DFT results

Ba2RuCuGa6 [R-3m] was studied in r²SCAN, where its spectral reflectance R(λ) at 450 nm equals 54 %, its spectral reflectance R(λ) at 550 nm equals 57 %, its spectral reflectance R(λ) at 633 nm equals 52 % and its spectral reflectance R(λ) at 650 nm equals 52 %. Within r²SCAN, ScCuSn [P63mc] is found to have a number of electrons in occupied 5p states per Sn atom of 3.5 and a mean energy of the filled tin 5p states measured from the Fermi level of -2.97 eV. Within r2SCAN+rVV10 shifted to the HSE06 gap, C12H12N4O7 [P21] is found to have a refractive index at 589 nm in a direction 14° from the a axis of 1.70, a principal refractive index at 589 nm (axis inclined 17° to c) of 2.06 and a nb(589 nm) of 2.09. SbCl4F [I-4] was studied in r2SCAN+rVV10, where its calculated Eg^dir (with SOC) equals 1.92 eV. LuAlSi [Cmcm] was studied in r²SCAN, where its mean imaginary part of the interband dielectric function from 800 to 2500 nm equals 24. Within r2SCAN+U, LiSrWF8 [I-4] is found to have a bandgap pressure coefficient αP of 3.9 meV/GPa, a calculated band-gap deformation potential dE_g/d ln V of -0.20 eV, a calculated V(∂Eg^dir/∂V) of -0.20 eV, a fractional change in magnetic moment per fractional change in volume of 0.03 and a bulk modulus of elasticity of 52.1 GPa. Within r²SCAN, CaMg2Ag2Sn2 [R-3m] is found to have a calcium 3d density of states at the Fermi energy per eV per calcium atom of 0.29, a silver 4d density of states at the Fermi energy per eV per silver atom of 0.032, a tin 5s density of states at the Fermi energy per eV per tin atom of 0.009 and a tin 5p density of states at the Fermi energy per eV per tin atom of 0.36. Mg3FeCr8O16 [P1] was studied in r2SCAN+U, where its 44 component of the elastic stiffness tensor in Voigt notation equals 68.8 GPa, its 55 component of the elastic stiffness tensor in Voigt notation equals 63.1 GPa, its 66 component of the elastic stiffness tensor in Voigt notation equals 79.8 GPa, its 14 component of the elastic stiffness tensor in Voigt notation equals 20.9 GPa, its 15 component of the elastic stiffness tensor in Voigt notation equals -1.7 GPa and its 16 component of the elastic stiffness tensor in Voigt notation equals -0.2 GPa. Pt(NH3)4Cl2·4NH3 [P21/c] was studied in r2SCAN with spin–orbit coupling, where its spin-orbit-induced spin splitting in the valence band equals 0.00 meV, its k-linear spin-splitting coefficient of the valence band equals 0.00 eV Å, its SOC-induced conduction-band spin splitting equals 0.00 meV and its conduction-band spin-splitting coefficient α equals 0.00 eV Å. PdAg2Zn3 [P4/mmm] was studied in r²SCAN, where its mean imaginary part of the interband dielectric function from 800 to 2500 nm equals 19. Y2Ni3PdGa4 [P-4m2] was studied in r²SCAN, where its DOS at EF equals 0.58 per eV per atom. Within r2SCAN+rVV10, RbFeTe2 [C2/c] is found to have a mean Bader charge on rubidium atoms of 0.80 e, a mean Bader charge on iron atoms of 0.70 e and a mean Bader charge on tellurium atoms of -0.75 e. LiTl2SbSe4 [I-4] was studied in r2SCAN+rVV10, where its Sb–Se nearest-neighbor distance equals 2.50 Å, its Li–Se nearest-neighbor distance equals 2.51 Å and its Tl–Se nearest-neighbor distance equals 3.20 Å. Mg3MnO4 [I4/mmm] was studied in GW (G0W0 from r2SCAN), where its calculated band-gap energy equals 4.1 eV. Within r²SCAN, LaNbAsO [P4/nmm] is found to have a net magnetic moment μ of 0.0 Bohr magnetons per atom. Within r²SCAN, Sr2AgIn4Al3 [P-4m2] is found to have a spectral reflectance R(λ) at 450 nm of 62 %, a spectral reflectance R(λ) at 550 nm of 61 %, a spectral reflectance R(λ) at 633 nm of 56 % and a spectral reflectance R(λ) at 650 nm of 56 %. ordered Hf2Sn0.5Ge0.5 [P4/mcc] was studied in r²SCAN, where its number of electrons in occupied 4s states per Ge atom equals 1.3, its mean energy of the filled germanium 4s states measured from the Fermi level equals -9.23 eV, its number of electrons in occupied 4p states per Ge atom equals 3.0 and its mean energy of the filled germanium 4p states measured from the Fermi level equals -3.35 eV. Within r2SCAN+rVV10, GeNbTe4 [Cmc21] is found to have a Vzz at the Ge nucleus of -10.3 ×10²¹ V/m², a Ge-site field-gradient asymmetry parameter of 0.41, an unsigned quadrupole coupling constant (QCC) of Ge of 48.7 MHz, a highest pure quadrupole resonance frequency of germanium of 8.00 MHz, a Vzz at the Nb nucleus of -4.22 ×10²¹ V/m² and a Nb-site field-gradient asymmetry parameter of 0.19. CsKS [Pnma] was studied in r2SCAN with spin–orbit coupling, where its spin-orbit-induced spin splitting in the valence band equals 0.00 meV, its k-linear spin-splitting coefficient of the valence band equals 0.00 eV Å, its SOC-induced conduction-band spin splitting equals 0.00 meV and its conduction-band spin-splitting coefficient α equals 0.00 eV Å. Within r²SCAN, Sr2Zn15In2 [R-3m] is found to have an unscreened plasma energy of the conduction electrons of 4.26 eV, a minimum Drude plasma frequency over polarization directions of 4.19 eV, an energy of the lowest-lying plasmon of 11.66 eV, a quasi-static Q_LSPR (−ε1/ε2) at 633 nm of 0.48, a solar-weighted absorptance of an optically thick sample of 27 % and a visible light transmission (VLT) through a 10 nm film of 11 %. SrGaTeO5 [C2/c] was studied in r²SCAN, where its real part of the relative permittivity at 633 nm equals 3.1 and its imaginary part of the dielectric function at 633 nm equals 0.10. BeAm2Si2O7 [P-421m] was studied in r²SCAN, where its density of states effective mass for electrons equals 0.35 m_0, its conduction band effective density of states Nc at room temperature equals 5.1e+18 cm⁻³, its energy separation to the next conduction band of the same spin equals 0.91 eV, its separation between the spin-up and spin-down conduction band minima equals 0.36 eV, its hole density-of-states effective mass equals 15 m_0 and its effective valence band density of states (300 K) equals 1.5e+21 cm⁻³. Ba2BiGaO6 [Fm-3m] was studied in r²SCAN, where its mean Bader atomic volume of barium equals 21.5 Å^3, its mean Bader atomic volume of bismuth equals 12.0 Å^3, its mean Bader atomic volume of gallium equals 7.1 Å^3 and its mean Bader atomic volume of oxygen equals 12.8 Å^3. Ba2MgIn2P4 [C2/m] was studied in r2SCAN+rVV10, where its 44 component of the elastic stiffness tensor in Voigt notation equals 22.4 GPa, its 55 component of the elastic stiffness tensor in Voigt notation equals 25.7 GPa, its 66 component of the elastic stiffness tensor in Voigt notation equals 25.4 GPa, its 15 component of the elastic stiffness tensor in Voigt notation equals -1.7 GPa, its 25 component of the elastic stiffness tensor in Voigt notation equals 3.7 GPa and its 35 component of the elastic stiffness tensor in Voigt notation equals 3.8 GPa. Within r²SCAN, MgRh4Zn2Sn [R-3m] is found to have a Vzz at the Mg nucleus of 0.01 ×10²¹ V/m², a Vzz at the Zn nucleus of 0.61 ×10²¹ V/m², a Zn-site field-gradient asymmetry parameter of 0.00, an unsigned quadrupole coupling constant (QCC) of Zn of 1.80 MHz, a highest pure quadrupole resonance frequency of zinc of 0.540 MHz and a Vzz at the Sn nucleus of -1.16 ×10²¹ V/m². Within r2SCAN+rVV10 shifted to the HSE06 gap, C13H9Cu2N3O4 [Pc] is found to have a refractive index at 589 nm in a direction 36° from the a axis of 1.84, a nb(589 nm) of 1.97 and a principal refractive index at 589 nm (axis inclined 20° to c) of 2.03. Within r²SCAN, ScCuAu2 [Pmmn] is found to have a scandium 3d density of states at the Fermi energy per eV per scandium atom of 0.75, a copper 3d density of states at the Fermi energy per eV per copper atom of 0.073 and a gold 5d density of states at the Fermi energy per eV per gold atom of 0.074. Rh3CuIn2 [P4/mmm] was studied in HSE, where its calculated band-gap energy equals 0.0 eV. Within r²SCAN, La2AuZn4Al3 [P-4m2] is found to have a C_abs/V of a small sphere in water (400–700 nm) of 17 μm²/μm³ and a C_abs/V of a small sphere in water (700–1350 nm) of 5.9 μm²/μm³. Within r²SCAN, Sc2S3 [C2/c] is found to have a VB1–VB2 splitting of 0.05 eV. Within r2SCAN shifted to the HSE06 gap, Cs2Rb2PuO6 [C2/m] is found to have a calculated E_onset − Eg of 1.18 eV, a photon energy hν at the 10 per micron onset of direct absorption of 3.92 eV, a direct absorption coefficient at 589 nm of 0.00 per μm and a theoretical maximum power conversion efficiency of a 0.5 μm thick solar cell from direct absorption of 1.4 %. NaPbBr2Cl [Cmcm] was studied in r2SCAN shifted to the HSE06 gap with spin–orbit coupling, where its photon energy hν at the 1 per micron onset of direct absorption equals 3.84 eV, its calculated E_onset − Eg equals 0.20 eV, its photon energy hν at the 10 per micron onset of direct absorption equals 3.99 eV, its direct absorption coefficient at 589 nm equals 0.00 per μm and its theoretical maximum power conversion efficiency of a 0.5 μm thick solar cell from direct absorption equals 0.2 %.